PET-OMAD-S (machine-learned potential) run on Sc3Y5As2P6 [R-3m, rhombohedral] finished: bulk modulus = 89 GPa
EAM (force field) run on Fe2Co3Pt5 [P4/mmm] finished: bulk modulus = 225 GPa
DFT-PBEsol run on Sn3HgSbAs [P21/m, monoclinic] finished: bulk modulus = 54 GPa
MACE-MPA-0 (machine-learned potential) run on Pt8Fe [I4/mmm, tetragonal] finished: bulk modulus = 253 GPa
PET-OMat-S (machine-learned potential) run on RuNb2 [P-3m1, trigonal] finished: bulk modulus = 211 GPa
DFT-PBEsol run on CdCu2GeSe2Te2 [Fmm2, orthorhombic] finished: bulk modulus = 59 GPa
PET-OMat-S (machine-learned potential) run on V4Pd4Ag3Au [C2] finished: bulk modulus = 139 GPa
SevenNet-0 (machine-learned potential) run on Co3Rh2 [I4/mmm, tetragonal] finished: bulk modulus = 234 GPa
PET-OMat-S (machine-learned potential) run on NiRhV6 [Pm-3, cubic] finished: bulk modulus = 195 GPa
DFT-PBEsol run on WTi2Si2 [P4/mbm, tetragonal] finished: bulk modulus = 193 GPa
EAM (force field) run on AlAu3Pd4 [I4/mmm, tetragonal] (remark: doubtful: it relaxed to a cell whose proportions differ from the given one's by over 8%) finished: bulk modulus = 161 GPa
HSEsol run on Fr2GeP2 [Ibam] finished: bulk modulus = 20 GPa
PET-OMat-S (machine-learned potential) run on CuPdLu2 [Pmc21, orthorhombic] finished: bulk modulus = 85 GPa
PET-MAD-S 1.6 (machine-learned potential) run on Ga4InP3As2 [Imm2, orthorhombic] finished: bulk modulus = 68 GPa
DFT-r2SCAN run on Ni2Ti3HfSi4 [Amm2, orthorhombic] finished: bulk modulus = 170 GPa
PET-MAD-S 1.6 (machine-learned potential) run on antiperovskite Sr3NSb [Pm-3m] finished: bulk modulus = 51 GPa
DFT-r2SCAN run on CuPd3Pt2 [P4/mmm, tetragonal] finished: bulk modulus = 209 GPa
DFT-r2SCAN run on Al8PtNiCo4Ru2 [I4/mmm, tetragonal] finished: bulk modulus = 200 GPa
MACE-MPA-0 (machine-learned potential) run on In2Ni6N [Fm-3m, cubic] finished: bulk modulus = 149 GPa
PET-MAD-S 1.6 (machine-learned potential) run on BiAgCs2I5Br [I4mm, tetragonal] finished: bulk modulus = 20 GPa
DFT-PBEsol run on Ni6Fe [I4/mmm, tetragonal] finished: bulk modulus = 222 GPa
DFT-r2SCAN run on Ir2Rh3Pt2 [C2/m] finished: bulk modulus = 306 GPa
PET-OMat-S (machine-learned potential) run on CuNi8 [I4/mmm, tetragonal] finished: bulk modulus = 199 GPa
PET-OMat-S (machine-learned potential) run on ZnRh3La2 [P63/mmc, hexagonal] finished: bulk modulus = 106 GPa
DFT-PBEsol run on Ag5Au7 [C2/m, monoclinic] finished: bulk modulus = 151 GPa
PET-MAD-S 1.6+D3(BJ) (machine-learned potential) run on GaIn3P2Sb2 [Amm2, orthorhombic] finished: bulk modulus = 56 GPa
SevenNet-l3i5 (machine-learned potential) run on GaAlPt3Ag [Pmc21, orthorhombic] finished: bulk modulus = 167 GPa
PET-OMAD-S+D3(BJ) (machine-learned potential) run on HgCd5Se6 [P31m, trigonal] finished: bulk modulus = 56 GPa
DFT-PBEsol run on Bi2RhY [C2/m, monoclinic] finished: bulk modulus = 73 GPa
rVV10 run on SbSeO [C2, monoclinic] finished: bulk modulus = 24 GPa
PET-OMAD-S (machine-learned potential) run on Zr3Hf5Ti [P-62m, hexagonal] finished: bulk modulus = 103 GPa
EAM (force field) run on TiTa2Mo [Immm] finished: bulk modulus = 178 GPa